First-principles data

Calculations on ordered Cd0.5Zn0.5Te [No. 156] with HSE06 + spin-orbit coupling yield a S_undoped(900 K) with DOS scattering of -775 μV/K.

With HSE06 + spin-orbit coupling, we obtain for CaCdGe [No. 189] a S_undoped(300 K) with DOS scattering of -4 μV/K, a S_undoped(600 K) with DOS scattering of 2 μV/K and a S_undoped(900 K) with DOS scattering of 4 μV/K.

Calculations on Ca2MgBiN [No. 123] with r²SCAN + spin-orbit coupling (remark: The undoped crystal's own electrons and holes change the coefficient by 10 μV/K or more up to 10²⁰ per cm³ at 300 K, up to 10²⁰ at 600 K and up to 10²⁰ at 900 K, and the second set's often at heavier doping and lower temperature too. Those values hang on the overlap, and on giving electrons and holes the same relaxation time. r2SCAN can close a real gap. HSE06 gives these bands no gap) yield a S_undoped(300 K) with DOS scattering of -70 μV/K, a S_undoped(600 K) with DOS scattering of -42 μV/K and a S_undoped(900 K) with DOS scattering of -23 μV/K.

Calculations on ZrSn2Se4 [No. 55] with r²SCAN + spin-orbit coupling (remark: The undoped crystal's own electrons and holes change the coefficient by 10 μV/K or more up to 10¹⁸ per cm³ at 600 K and up to 10¹⁹ at 900 K, and the second set's often at heavier doping and lower temperature too. Those values hang on the gap, and on giving electrons and holes the same relaxation time. r2SCAN usually makes a gap too narrow. HSE06 gives these bands a gap of 0.99 eV) yield a S_undoped(600 K) with DOS scattering of 308 μV/K and a S_undoped(900 K) with DOS scattering of 147 μV/K.

Calculations on La2PdS3 [No. 15] with HSE06 + spin-orbit coupling yield a S_undoped(900 K) with DOS scattering of -900 μV/K.

Calculations on AsTe [No. 164] with r²SCAN + spin-orbit coupling (remark: The undoped crystal's own electrons and holes change the coefficient by 10 μV/K or more up to 10¹⁹ per cm³ at 300 K, up to 10²⁰ at 600 K and up to 10²⁰ at 900 K, and the second set's often at heavier doping and lower temperature too. Those values, of which some even have their sign reversed, hang on the overlap, and on giving electrons and holes the same relaxation time. r2SCAN can close a real gap. HSE06 gives these bands no gap) yield a S_undoped(300 K) with DOS scattering of 32 μV/K, a S_undoped(600 K) with DOS scattering of 11 μV/K and a S_undoped(900 K) with DOS scattering of 2 μV/K.

Calculations on CuPt-ordered In0.5Ga0.5As with HSE06 + spin-orbit coupling yield a S_undoped(300 K) with DOS scattering of -648 μV/K, a S_undoped(600 K) with DOS scattering of -318 μV/K and a S_undoped(900 K) with DOS scattering of -207 μV/K.

With HSE06 + spin-orbit coupling, we obtain for Ba4Hf3S10 [No. 139] a S_undoped(900 K) with DOS scattering of -820 μV/K.

Calculations on gamma′-GaSe [No. 166] with HSE06 + spin-orbit coupling yield a S_undoped(900 K) with DOS scattering of -766 μV/K.

With r²SCAN + spin-orbit coupling, we obtain for GeP7 [No. 14] (remark: The undoped crystal's own electrons and holes change the coefficient by 10 μV/K or more up to 10¹⁹ per cm³ at 900 K, and the second set's often at heavier doping and lower temperature too. Those values hang on the gap, and on giving electrons and holes the same relaxation time. r2SCAN usually makes a gap too narrow. HSE06 gives these bands a gap of 1.12 eV) a S_undoped(600 K) with DOS scattering of 511 μV/K and a S_undoped(900 K) with DOS scattering of 366 μV/K.

Calculations on Ge2Sb2Se5 [No. 164] with HSE06 + spin-orbit coupling yield a S_undoped(300 K) with DOS scattering of -21 μV/K, a S_undoped(600 K) with DOS scattering of -13 μV/K and a S_undoped(900 K) with DOS scattering of -41 μV/K.

With r²SCAN + spin-orbit coupling, we obtain for Y2SnSe4 [No. 12] (remark: The undoped crystal's own electrons and holes change the coefficient by 10 μV/K or more up to 10¹⁸ per cm³ at 900 K, and the second set's often at heavier doping and lower temperature too. Those values hang on the gap, and on giving electrons and holes the same relaxation time. r2SCAN usually makes a gap too narrow. HSE06 gives these bands a gap of 1.20 eV) a S_undoped(600 K) with DOS scattering of 387 μV/K and a S_undoped(900 K) with DOS scattering of 246 μV/K.

With r²SCAN + spin-orbit coupling, we obtain for perovskite SrTaO2N (remark: The undoped crystal's own electrons and holes change the coefficient by 10 μV/K or more up to 10¹⁸ per cm³ at 900 K, and the second set's often at heavier doping and lower temperature too. Those values hang on the gap, and on giving electrons and holes the same relaxation time. r2SCAN usually makes a gap too narrow. HSE06 gives these bands a gap of 1.94 eV) a S_undoped(600 K) with DOS scattering of 110 μV/K and a S_undoped(900 K) with DOS scattering of 95 μV/K.

With r²SCAN + spin-orbit coupling, we obtain for BaSi7P10 [P1] (remark: The undoped crystal's own electrons and holes change the coefficient by 10 μV/K or more up to 10¹⁸ per cm³ at 900 K, and the second set's often at heavier doping and lower temperature too. Those values hang on the gap, and on giving electrons and holes the same relaxation time. r2SCAN usually makes a gap too narrow. HSE06 gives these bands a gap of 1.38 eV) a S_undoped(600 K) with DOS scattering of -823 μV/K and a S_undoped(900 K) with DOS scattering of -561 μV/K.

Calculations on CuPtAsS2 [No. 36] with r²SCAN + spin-orbit coupling (remark: The undoped crystal's own electrons and holes change the coefficient by 10 μV/K or more up to 10²⁰ per cm³ at 300 K, up to 10²⁰ at 600 K and up to 10²¹ at 900 K, and the second set's often at heavier doping and lower temperature too. Those values, of which some even have their sign reversed, hang on the overlap, and on giving electrons and holes the same relaxation time. r2SCAN can close a real gap. HSE06 gives these bands a gap of 0.43 eV) yield a S_undoped(300 K) with DOS scattering of 7 μV/K, a S_undoped(600 K) with DOS scattering of 18 μV/K and a S_undoped(900 K) with DOS scattering of 14 μV/K.

Calculations on ScZn3P3 [P63/mmc] with r²SCAN + spin-orbit coupling (remark: The undoped crystal's own electrons and holes change the coefficient by 10 μV/K or more up to 10¹⁹ per cm³ at 600 K and up to 10²⁰ at 900 K, and the second set's often at heavier doping and lower temperature too. Those values hang on the gap, and on giving electrons and holes the same relaxation time. r2SCAN usually makes a gap too narrow. HSE06 gives these bands a gap of 0.74 eV) yield a S_undoped(300 K) with DOS scattering of 500 μV/K, a S_undoped(600 K) with DOS scattering of 262 μV/K and a S_undoped(900 K) with DOS scattering of 174 μV/K.

With HSE06 + spin-orbit coupling, we obtain for Hf3PN6 [Cmc21] a S_undoped(300 K) with DOS scattering of 2 μV/K, a S_undoped(600 K) with DOS scattering of 7 μV/K and a S_undoped(900 K) with DOS scattering of 11 μV/K.

With r²SCAN + spin-orbit coupling, we obtain for La3SbN2 [No. 59] (remark: The undoped crystal's own electrons and holes change the coefficient by 10 μV/K or more up to 10¹⁸ per cm³ at 300 K, up to 10¹⁹ at 600 K and up to 10²⁰ at 900 K, and the second set's often at heavier doping and lower temperature too. Those values hang on the gap, and on giving electrons and holes the same relaxation time. r2SCAN usually makes a gap too narrow. HSE06 gives these bands a gap of 0.25 eV) a S_undoped(300 K) with DOS scattering of -173 μV/K, a S_undoped(600 K) with DOS scattering of -75 μV/K and a S_undoped(900 K) with DOS scattering of -33 μV/K.

Calculations on Hg2CdSe2S [No. 36] with r²SCAN + spin-orbit coupling (remark: The undoped crystal's own electrons and holes change the coefficient by 10 μV/K or more up to 10¹⁹ per cm³ at 300 K, up to 10¹⁹ at 600 K and up to 10²⁰ at 900 K, and the second set's often at heavier doping and lower temperature too. Those values, of which some even have their sign reversed, hang on the gap, and on giving electrons and holes the same relaxation time. r2SCAN usually makes a gap too narrow. HSE06 gives these bands a gap of 0.54 eV) yield a S_undoped(300 K) with DOS scattering of -93 μV/K, a S_undoped(600 K) with DOS scattering of -48 μV/K and a S_undoped(900 K) with DOS scattering of -39 μV/K.

Calculations on alpha-HgI2 [No. 137] with r²SCAN + spin-orbit coupling yield a S_undoped(600 K) with DOS scattering of -980 μV/K and a S_undoped(900 K) with DOS scattering of -677 μV/K.

With HSE06 + spin-orbit coupling, we obtain for AgCuAl2Se4 [I-42m] a S_undoped(900 K) with DOS scattering of -942 μV/K.

Calculations on ZnIn3AsTe4 [P1] with r²SCAN + spin-orbit coupling (remark: The undoped crystal's own electrons and holes change the coefficient by 10 μV/K or more up to 10¹⁸ per cm³ at 900 K, and the second set's often at heavier doping and lower temperature too. Those values hang on the gap, and on giving electrons and holes the same relaxation time. r2SCAN usually makes a gap too narrow. HSE06 gives these bands a gap of 1.20 eV) yield a S_undoped(600 K) with DOS scattering of -769 μV/K and a S_undoped(900 K) with DOS scattering of -510 μV/K.

With r²SCAN + spin-orbit coupling, we obtain for Ag2CdSnS4 [Pc] (remark: The undoped crystal's own electrons and holes change the coefficient by 10 μV/K or more up to 10¹⁸ per cm³ at 900 K, and the second set's often at heavier doping and lower temperature too. Those values hang on the gap, and on giving electrons and holes the same relaxation time. r2SCAN usually makes a gap too narrow. HSE06 gives these bands a gap of 1.59 eV) a S_undoped(600 K) with DOS scattering of -748 μV/K and a S_undoped(900 K) with DOS scattering of -483 μV/K.

Calculations on YbZn2As2 [P-3m1] with r²SCAN + spin-orbit coupling (remark: The undoped crystal's own electrons and holes change the coefficient by 10 μV/K or more up to 10²¹ per cm³ at 300 K, up to 10²¹ at 600 K and up to 10²¹ at 900 K, and the second set's often at heavier doping and lower temperature too. Those values, of which some even have their sign reversed, hang on the overlap, and on giving electrons and holes the same relaxation time. r2SCAN can close a real gap. HSE06 gives these bands a gap of 0.55 eV; The holes are so heavy that they may hop rather than move in bands, which the calculation assumes) yield a S_undoped(300 K) with DOS scattering of -106 μV/K, a S_undoped(600 K) with DOS scattering of -60 μV/K and a S_undoped(900 K) with DOS scattering of -53 μV/K.